Computed values

At the r²SCAN + SOC level, tetragonal FeRh₂Zn (#123) shows a magnetocrystalline anisotropy constant of 0.67 MJ/m³ and an E_MCA of 0.22 meV per magnetic atom.

According to r²SCAN + SOC, MnNi15Sb4 (P4/mmm) has a magnetocrystalline anisotropy constant of 0.30 MJ/m³, an E_MCA of 0.23 meV per magnetic atom, an anisotropy field of 2.4 T, a κ (magnetic hardness) of 1.91 and an upper bound on (BH)_max of 21 kJ/m³.

According to r²SCAN + SOC, rhombohedral Na₂PbVCl₆ (#146) has a magnetocrystalline anisotropy constant of -0.0044 MJ/m³ and an E_MCA of -0.0069 meV per magnetic atom.

According to r²SCAN + SOC, MoMnP (Pnma) has a magnetocrystalline anisotropy constant of 0.43 MJ/m³ and an E_MCA of 0.10 meV per magnetic atom.

According to r²SCAN + SOC, monoclinic Ni₃Cu₄Zn (#12) has a magnetocrystalline anisotropy constant of 0.023 MJ/m³ and an E_MCA of 0.0064 meV per magnetic atom.

At the r²SCAN + SOC level, ScZrCo2 (P4/mmm) shows a magnetocrystalline anisotropy constant of 0.11 MJ/m³, an E_MCA of 0.021 meV per magnetic atom and an anisotropy field of 1.2 T.

According to r²SCAN + SOC, tetragonal Mn₂Co₄GaAl (#123) has a magnetocrystalline anisotropy constant of 0.020 MJ/m³ and an E_MCA of 0.0019 meV per magnetic atom.

According to r²SCAN + SOC, tetragonal CeFe₉Si₄ (#140) has a magnetocrystalline anisotropy constant of 0.52 MJ/m³, an E_MCA of 0.060 meV per magnetic atom, an anisotropy field of 1.0 T, a κ (magnetic hardness) of 0.64 and an upper bound on (BH)_max of 321 kJ/m³.